1. MnMgTe2 (P3m1, trigonal): PET-OMat-S+D3(BJ) (machine-learned potential) (remark: not the ground state) E_form -0.43 eV atom⁻¹
2. NbLiNaS2 (P3m1, trigonal): PBE+D3(BJ) electronic DOS in a window of about ±0.2 eV centered on the Fermi energy 0.440 states/eV per atom